Calculated properties

Within rev-vdW-DF2, the surface reaction AlCl<sub>2</sub>* → AlCl* + Cl* over η2-CuAl(001) (Al/Cu termination, b < c < a setting) (remark: this method missed its lab check) is found to have an activation energy from the adsorbed reactant of 0.42 eV.
Mg on Al's site next to a vacancy of Al in wurtzite AlN (P63mc) (net spin 2 μB at charge -2 and 1 μB at charge -3) was studied in DFT (r2SCAN) (remark: the pair isn't bound at some charges), where its configuration-coordinate difference ΔQ between the q = -2 and q = -3 equilibrium geometries equals 1.07 amu^½ Å and its max. atomic displacement, -2/-3 equals 0.12 angstrom.
A C atom (in C3H8O2V; bonded to H, O and 2 C) of the adsorbed product of the step O-VO(OiPr)2* → O-VHO(OiPr)* + Me2C=O (earlier: VO(OiPr)3 binds at O-H and loses OiPr as iPrOH) on (101)-oriented α-cristobalite SiO<sub>2</sub> with a single-silanol surface concentration of 4.9 × 10¹⁴ cm⁻² (coverage = 0.61/nm2) was studied in PBEsol ΔSCF on r2SCAN+rVV10 geometries (remark: its lab check passed, but had no case like this; the product may have lower forms), where its C 1s binding energy (referenced to the vacuum level of the adsorbate-free surface, calibrated to one measured line) equals 292.19 eV.
Within CCSD(T)//ωB97X-D3(BJ), the gas-phase ligand exchange RhH(CO)4 + Zn(C2H5)2 → Rh(C2H5)(CO)4 + ZnH(C2H5) (remark: not checked against measurements) is found to have an enthalpy change of the reaction at 298 K of 44.3 kJ/mol.
SiH<sub>3</sub>Cl adsorbed at Ni/Si-terminated NiSi(111) with 1.9 nm⁻² of pre-adsorbed Me-amd (1.54 nm² cell, Me-amd: N,N'-dimethylacetamidinate) was studied in rev-vdW-DF2 (remark: an adsorbed state may be short-lived; the search may have missed a lower arrangement of the layer), where its net Bader charge of the adsorbate equals -0.07 e, its adsorption-induced work function change equals 0.08 eV and its highest unscaled harmonic adsorbate frequency ω<sub>max</sub> equals 2216 cm^-1.
A C atom (bonded to 3 H and C) of intact adsorbed HNEtMe on hydroxylated monoclinic HfO2(-111), with 2.3 terminal OH and 2.3 bridging OH per nm² (coverage 0.76 per nm²) was studied in PBEsol ΔSCF on r2SCAN+rVV10 geometries (remark: not checked against measurements), where its core-level C 1s binding-energy shift (relative to C bonded to 3 H and C in gaseous HNEtMe) equals -0.70 eV.
peracetic acid (PAA) oxidation of the Si–Si bond of the Si model cluster Si(OH)<sub>3</sub>–SiH<sub>2</sub>OH in aqueous solution (multistep oxidation in 1 M etchant with 3 extra explicit solvent waters) was studied in r2SCAN-D4/SMD//B3LYP-D4 (remark: this method missed its lab check; the change with temperature is unreliable; a lower path may exist), where its log10 of the reaction rate per bond in 1/s from the Eyring equation at 80 °C with 1 M etchant equals 1.0.
An O atom (of a hydroxyl; neighbours Zn at 2.05 Å (which has 4 O), In at 2.14 Å (5 O); H at 0.965 Å; 0.97 Å from the defect) at interstitial H (charge -1; as a hydroxyl; nearest metals Zn at 2.7 Å, In at 2.7 Å, Zn at 2.8 Å, Zn at 3.1 Å and Zn at 3.1 Å) in In-Zn-O in the amorphous phase (In:Zn at. ratio 1:2) was studied in r2SCAN ΔSCF (remark: a learned potential made the glass; it may ionize in a larger cell; metals trap two of the electrons, and in HSE06 such forms are almost never as stable as charge +1; includes a lasting rearrangement of the glass; without the cell's charged background, about 0.2 eV higher per unit of positive charge), where its oxygen 1s core-level binding energy minus its mean value in the film without defects equals 1.52 eV.
tetragonal (P42/nmc) Hf0.5Zr0.5O2 with Gd on 6.25% of the cation sites, Ge on 3.12% of the cation sites and compensating vacancies on 1.56% of the O sites (stress-free, one quasi-random Zr15Hf14Gd2GeO63 cell) was studied in DFT (r2SCAN) (remark: the same calculation in r2SCAN+rVV10 missed its lab check), where its mean static relative permittivity at constant strain equals 40.1, its lowest principal low-frequency permittivity at constant strain, electronic plus ionic equals 20.3, its middle principal static relative permittivity at fixed strain equals 47.6 and its maximum principal value of the clamped static dielectric tensor (constant strain) equals 52.2.
Within HSE06 ΔSCF on r2SCAN geometries, the Hf-vacancy pair (HfLa–VO) in A-lanthanum sesquioxide (charge +3, on the O site with 4 La at 2.37 to 2.45 Å, atom: Hf with 6 O at 2.12 to 2.16 Å, part of the defect) (remark: such values missed their lab check, which had only other elements; the frozen core may make Hf's shifts 10 to 20% too large) is found to have a Hf 4f core-level binding energy shift relative to substitutional Hf on the La site in charge state +1 of 0.07 eV.
Random substitution of aluminum by hafnium in nickel monoaluminide (Pm-3m, no. 221) (11.8 defects per 100 lattice sites, i.e. 24% of the Al sublattice) was studied in DFT (PBEsol) (remark: not fully relaxed), where its root-mean-square displacement of atoms from their ideal lattice positions equals 0.14 angstrom and its max. principal strain vs. ideal crystal of equal volume, any cell, ±2 % points equals 1.4 %.
The chlorine-fluorine complex with each atom occupying its own ruthenium vacancy in an off-centre position in elemental ruthenium (P6<sub>3</sub>/mmc, no. 194) (supercell of 96 sites, Cl and F 2.58 Å apart on sites 2.71 Å apart, no host atom adjacent to both, 4 Ru around Cl, 3 Ru around F) was studied in PBEsol on rescaled r2SCAN geometries (remark: the same calculation in r2SCAN missed its lab check on indium's pairs in Cu and Ag; may include binding to the vacancies beside the guests), where its binding energy E<sub>b</sub> (positive values indicate an attractive interaction) equals 1.262 eV.
Within DFT (r2SCAN), an O atom (bonded to 2 In and 2 Zn; 3.07 Å from the defect) at interstitial H (charge +1; as a hydroxyl; nearest metals Zn at 2.4 Å, Ga at 2.6 Å, Zn at 2.6 Å, Zn at 2.7 Å and In at 2.8 Å) in amorphous mixed oxide of indium, gallium and zinc in the atomic proportions 5:1:6 (remark: not checked against measurements; a learned potential made the glass; without the cell's charged background, about 0.2 eV higher per unit of positive charge; with the core hole its sign may differ) is found to have an initial-state chemical shift of the O 1s binding energy from its mean in the defect-free film of 0.24 eV and an initial-state contribution to the O 1s binding energy shift, referenced to the same atom with no defect present of 0.02 eV.
the gas-phase abstraction Al(N(CH3)2)3 + NH2 → Al(CH3NCH2)(N(CH3)2)2 + NH3 was studied in transition-state theory with Eckart tunneling on PBE0-D3(BJ)//ωB97X-D3(BJ) (remark: in ωB97M-V at 300 °C it's limited by collisions, so only an upper bound; overstated, as the saddle lies below the reactants), where its log₁₀[k<sub>∞</sub>(100 °C)/(cm³ molec⁻¹ s⁻¹)] equals -9.2, its log₁₀[k<sub>∞</sub>(200 °C)/(cm³ molec⁻¹ s⁻¹)] equals -9.2, its log₁₀[k<sub>∞</sub>(300 °C)/(cm³ molec⁻¹ s⁻¹)] equals -9.1 and its log₁₀[k<sub>∞</sub>(400 °C)/(cm³ molec⁻¹ s⁻¹)] equals -9.1.
An O atom (bonded to 3 Ga; 3.41 Å from the defect) at interstitial H (charge -1; as a hydroxyl; nearest metals Ga at 2.3 Å, Ga at 2.6 Å, In at 2.6 Å, Ga at 2.7 Å and In at 2.7 Å) in In-Ga-O in the amorphous phase (In:Ga at. ratio 1:1) was studied in LAK on r2SCAN geometries (remark: such values missed their lab check; a learned potential made the glass; metals trap two of the electrons, and in HSE06 such forms are almost never as stable as charge +1; includes a lasting rearrangement of the glass), where its ¹⁷O quadrupole coupling C_Q (eQV_zz/h) equals 5.01 MHz.
Within HSE06 on r2SCAN geometries, a Ga atom (bonded to 4 O; to 5 O without the defect; 2.29 Å from the defect) at an O vacancy holding one H (charge +1; as H on metal; the missing O was bonded to 3 Ga; nearest metals Ga at 1.7 Å, Ga at 1.9 Å, Ga at 2.3 Å, Ga at 3.0 Å and Ga at 3.7 Å) in Ga<sub>2</sub>O<sub>3</sub> (amorphous) (remark: such values missed their lab check; a learned potential made the glass) is found to have a gallium-71 quadrupolar coupling C_Q of 11.8 MHz.